DFT results

K$_{2}$NdBr$_{5}$ (Pnma)
functional: r2SCAN+rVV10
average volume per atom: 31.3 Å^3/atom

Mn2Co3Al (P-3m1)
functional: r²SCAN
incompressibility: 199 GPa

W24Mo7Si (Fm-3m), (211) surface
functional: r²SCAN
specific surface energy: 3.52 J m-2

Zn$_{5}$SeS$_{4}$ (I$\bar{4}$m2)
functional: r²SCAN
average volume per atom: 20.2 Å^3/atom

Y$_{5}$HfN$_{6}$ (C2/m)
functional: r²SCAN
ΔE$_{f}$: -1.99 eV atom⁻¹

BeZn15Ge16P32 (I-4)
functional: r²SCAN
average volume per atom: 19.8 Å^3/atom

TlLaHfO$_{4}$ (P4/nmm)
functional: HSE
theoretical energy band gap: 3.02 eV

two-layer pseudowollastonite (CaSiO$_{3}$)
functional: HSE
theoretical energy band gap: 6.54 eV

Ba$_{7}$Sn(BO$_{3}$)$_{6}$ (R$\bar{3}$)
functional: r²SCAN
net magnetization: 0.00 μ_B/atom

LaGeBi (Cmcm)
functional: r²SCAN
ΔE$_{f}$: -0.82 eV atom⁻¹

CdGaSbTe (R3m)
functional: GGA-PBEsol
net magnetization: 0.00 μ_B/atom

Ba$_{2}$Sc$_{2}$O$_{5}$ (Pbam), iron interstitial (Fe$_{\mathrm{i}}$)
functional: r²SCAN
Fe binding energy (one added atom): -3.32 eV
excess volume of the cell with one added Fe atom over the pristine cell: 14.5 Å3
change in total magnetization of the cell upon insertion of one Fe atom: 2 Bohr magnetons